Within v2-sregTM, neutral v$_\text{Pt}$ in tetragonal CaPt$_4$P$_2$ (space group No. 136) (28-atom cell) is found to have an average DOS within approximately ±0.4 eV of the Fermi level of 0.455 states/eV per atom.
Within BEEF-vdW, hexagonal LaPd$_2$Al$_3$ (space group No. 191) is found to have an average DOS within approximately ±0.4 eV of the Fermi level of 0.487 states/eV per atom.
the rhombohedral Ru$_3$PtGa$_4$(10$\bar{1}$0) surface (space group No. 166) (6.1 Å film) was studied in r²SCAN+D3(BJ) (remark: doubtful: it includes the strain energy of another functional's geometry), where its surface formation energy equals 2.51 J/m2.
The (100) surface of CdNiF4 (space group Cmmm) (10.4 Å film) was studied in N12-SX, where its magnetization M equals 0.33 μB per atom.